{"formula": "SrLa", "sg": "P-6m2", "xc": "DFT-PBEsol", "DOS within ~0.2 eV of E_F [states/eV per atom]": 1.708, "mean magnitude of the group velocity on the Fermi surface [10⁵ m/s]": 2.293}
{"formula": "4H-niobium diselenide", "sg": "P-6m2", "case": "freestanding sheet, 4 layers thick", "xc": "DFT-r2SCAN", "DOS within ~0.2 eV of E_F [states/eV per atom]": 0.838}
{"formula": "VCoAg", "sg": "Imm2", "case": "(100) surface, 7.5 Å film", "xc": "DFT-PBEsol", "remark": "doubtful", "DOS within ~0.2 eV of E_F [states/eV per atom]": 1.080}
{"formula": "CuAuSn", "case": "slab cut parallel to the (001) plane, ≈13 Å thick, Sn → Sb substitution at the outermost Sn sites", "xc": "DFT-PBE", "DOS within ~0.2 eV of E_F [states/eV per atom]": 0.406}
{"formula": "rock-salt zirconium nitride(110) surface", "sg": "Fm-3m", "case": "film thickness 11.3 Å", "xc": "LDA (VWN)", "DOS within ~0.2 eV of E_F [states/eV per atom]": 0.405}
{"formula": "AuCu3Sn4", "sg": "C2/m", "case": "(010) surface, 8.4 Å film", "xc": "WC", "DOS within ~0.2 eV of E_F [states/eV per atom]": 0.448}
{"formula": "Co2NiSi6(11-20) surface", "sg": "P-3m1", "case": "film thickness 7.5 Å", "xc": "DFT-PBE", "DOS within ~0.2 eV of E_F [states/eV per atom]": 0.537}
{"formula": "LiPt(11-20) surface", "sg": "P-6m2", "case": "film thickness 8.3 Å", "xc": "DFT (LDA)", "remark": "doubtful", "DOS within ~0.2 eV of E_F [states/eV per atom]": 0.516}
{"formula": "PtPdSi2(010) surface", "sg": "P2_1/m", "case": "film thickness 7.1 Å", "xc": "DFT-PBE", "DOS within ~0.2 eV of E_F [states/eV per atom]": 0.369}
{"formula": "CoNi2Si6(001) surface", "sg": "Immm", "case": "film thickness 22.9 Å", "xc": "DFT-PBE", "DOS within ~0.2 eV of E_F [states/eV per atom]": 0.181}
{"formula": "alpha-zirconium monosilicide(100) surface", "case": "film thickness 6.9 Å", "xc": "DFT-PBEsol", "DOS within ~0.2 eV of E_F [states/eV per atom]": 0.560}
{"formula": "MnFe2", "sg": "P-3m1", "case": "(0001) surface, 7.3 Å film", "xc": "DFT-PBE", "remark": "doubtful", "DOS within ~0.2 eV of E_F [states/eV per atom]": 1.400, "spin polarization P close to the Fermi level [%]": -7.33, "largest local magnetic moment (spin contribution) [Bohr magnetons]": 2.732}
{"formula": "MoCrC2(10-10) surface", "sg": "P-3m1", "case": "film thickness 4.9 Å", "xc": "DFT-PBEsol", "remark": "doubtful", "DOS within ~0.2 eV of E_F [states/eV per atom]": 0.872}
{"formula": "CuAl2-type iron distannide(101) surface", "case": "film thickness 4.1 Å", "xc": "DFT-PBEsol", "remark": "not the ground state", "DOS within ~0.2 eV of E_F [states/eV per atom]": 0.657, "spin polarization P close to the Fermi level [%]": 0.44, "largest local magnetic moment (spin contribution) [Bohr magnetons]": 2.215}
{"formula": "tetragonal tin monophosphide(100) surface", "case": "film thickness 5.8 Å", "xc": "PW91", "remark": "doubtful", "DOS within ~0.2 eV of E_F [states/eV per atom]": 0.701}
{"formula": "PtCoO2 delafossite(11-20) surface", "case": "film thickness 5.6 Å", "xc": "PW91", "DOS within ~0.2 eV of E_F [states/eV per atom]": 0.636}
{"formula": "NiPt", "case": "slab cut parallel to the (110) plane, roughly 8 Å in thickness, corresponding to a {100} face of the cubic parent", "xc": "DFT-PBE", "DOS within ~0.2 eV of E_F [states/eV per atom]": 1.597, "spin polarization P close to the Fermi level [%]": -46.52, "largest local magnetic moment (spin contribution) [Bohr magnetons]": 0.793}
{"formula": "ordered In0.5Ga0.5As0.5Sb0.5", "sg": "R3m", "xc": "DFT (LDA)", "DOS within ~0.2 eV of E_F [states/eV per atom]": 0.109}
{"formula": "ZnSiSb2(11-20) surface", "sg": "R3m", "case": "film thickness 6.4 Å", "xc": "r2SCAN+SOC", "DOS within ~0.2 eV of E_F [states/eV per atom]": 0.525}
{"formula": "palladium ditelluride(10-10) surface", "sg": "P-3m1", "case": "film thickness 10.5 Å", "xc": "r2SCAN+rVV10", "remark": "doubtful", "DOS within ~0.2 eV of E_F [states/eV per atom]": 0.257}
{"formula": "Li2RuSb2", "sg": "Cmcm", "case": "(010) surface, 14.0 Å film", "xc": "DFT (LDA)", "DOS within ~0.2 eV of E_F [states/eV per atom]": 0.411}
{"formula": "PdSe2", "sg": "Pa-3", "case": "(010) surface, 9.5 Å film", "xc": "DFT-r2SCAN", "DOS within ~0.2 eV of E_F [states/eV per atom]": 0.354}
{"formula": "AgCuSn(100) surface", "sg": "I4/mmm", "case": "film thickness 8.2 Å", "xc": "DFT (LDA)", "DOS within ~0.2 eV of E_F [states/eV per atom]": 0.356}
{"formula": "Au2CuSn3(11-20) surface", "sg": "R-3c", "case": "film thickness 11.1 Å", "xc": "DFT-PBEsol", "remark": "doubtful", "DOS within ~0.2 eV of E_F [states/eV per atom]": 0.474}
{"formula": "CoFe", "sg": "Imma", "xc": "DFT-PBEsol", "DOS within ~0.2 eV of E_F [states/eV per atom]": 0.694, "mean magnitude of the group velocity on the Fermi surface [10⁵ m/s]": 3.799, "spin polarization P close to the Fermi level [%]": -56.42, "largest local magnetic moment (spin contribution) [Bohr magnetons]": 2.625, "experimental value": "CoFe (Pm-3m): ordered moment 2.9 μB (for Fe)"}
{"formula": "CoPd5I2", "sg": "I4/mmm", "case": "sheet, 1 layer", "xc": "rVV10", "DOS within ~0.2 eV of E_F [states/eV per atom]": 1.177, "spin polarization P close to the Fermi level [%]": -53.01, "largest local magnetic moment (spin contribution) [Bohr magnetons]": 2.325}
{"formula": "dhcp Al", "sg": "P63/mmc", "case": "(0001) surface, 7.1 Å film", "xc": "DFT-r2SCAN", "DOS within ~0.2 eV of E_F [states/eV per atom]": 0.328}
{"formula": "yttrium phosphide(001) surface", "sg": "Fm-3m", "case": "film thickness 5.6 Å", "xc": "DFT-PBE", "DOS within ~0.2 eV of E_F [states/eV per atom]": 0.041}
{"formula": "TaNbWC3", "sg": "Imm2", "case": "(010) surface, 6.7 Å film", "xc": "WC", "DOS within ~0.2 eV of E_F [states/eV per atom]": 0.502}
{"formula": "titanium disilicide", "case": "slab cut parallel to the (001) plane, ≈11 Å thick, Ti → Ta substitution at the outermost Ti sites", "xc": "DFT-PBE", "DOS within ~0.2 eV of E_F [states/eV per atom]": 0.716}
{"formula": "lithium arsenide(111) surface", "sg": "Pm-3m", "case": "film thickness 11.4 Å", "xc": "DFT-PBEsol", "DOS within ~0.2 eV of E_F [states/eV per atom]": 0.429}
{"formula": "LaNiSi2", "sg": "Cmcm", "case": "(001) surface, 4.1 Å film", "xc": "DFT-PBE", "DOS within ~0.2 eV of E_F [states/eV per atom]": 0.837}